Compound; Symmetry; System; Method; Result
Cs2MgI2Cl2; I4/mmm, no. 139; under uniaxial strain of -2.25% in the [100] direction; DFT-PBEsol; static εr 10
AgF2H; P63/mmc; -; RPA@r2SCAN; formation energy per atom -1.3 eV/atom